O vacancy near the interface of a nitrided SiO₂ film on Si(110), 0.6 Å into the amorphous SiO₂ from interface 1, site bonded to 2 Si, E_F at the VBM of Si, vs. O₂ molecules; HISS (remark: one site in one model; not checked against measurements); formation energy (charge 0) 4.61 eV
adsorbed CCHC(CC)CC on Al/Ru-terminated RuAl(110); RPBE//rev-vdW-DF2 (remark: the same calculation in rev-vdW-DF2 missed its lab check); formation energy (against CH4(g) and H2(g)) 12.12 eV
Ga on Hf's site near the interface of amorphous HfO2 on amorphous In3GaZn2O8, 0.1 Å into the amorphous In3GaZn2O8 from interface 1, at a site bonded to 6 O, Fermi level at the VBM of amorphous In3GaZn2O8, against α-Ga and hcp Hf; HISS (remark: one site in one model; a hybrid's energy for a metal is a doubtful reference; not checked against measurements); formation energy (charge +1) 5.19 eV; formation energy (charge 0) 7.38 eV; formation energy (charge -1) 8.71 eV
Si vacancy near the nitrided SiO₂/4H-SiC interfaces on both polar faces, 3.8 Å into the 4H-SiC from interface 2, the C face, (000-1), of 4H-SiC against nitrided SiO2, at a site bonded to 4 C, Fermi level at the VBM of 4H-SiC, against Si; HISS (remark: one site in one model; the defect moves or rebonds away from this site; not checked against measurements); formation energy (charge 0) 7.98 eV
Hf(NH2)Cp adsorbed on Hf/N-terminated HfN(100); optB88-vdW//rev-vdW-DF2 (remark: the same calculation in rev-vdW-DF2 missed its lab check); formation energy (against Hf(s), CH4(g), NH3(g) and H2(g)) 2.62 eV
c-CCH₂CH₂CHCCHCH₂CH/Pt(111); r2SCAN+rVV10//rev-vdW-DF2 (remark: the same calculation in rev-vdW-DF2 missed its lab check); formation energy (against CH4(g) and H2(g)) 7.43 eV
Ni(111) with adsorbed Al(CH₃)₃Cl; r2SCAN+rVV10//rev-vdW-DF2 (remark: the same calculation in rev-vdW-DF2 missed its lab check; a bond is so stretched that an adsorbate may be little more than its pieces); formation energy (against Al(s), CH4(g), HCl(g) and H2(g)) -1.18 eV
P_In point defect close to the Al₂O₃/InP(001) interface, In-terminated on the InP side, 3.0 Å into the InP from interface 1, the upper cation-terminated (001) face of InP against Al2O3, at a site bonded to 4 P, Fermi level at the VBM of InP, against black P and tetragonal In; HISS (remark: one site in one model; includes a wider rearrangement of the stack; a hybrid's energy for a metal is a doubtful reference; not checked against measurements); formation energy (charge +2) 0.96 eV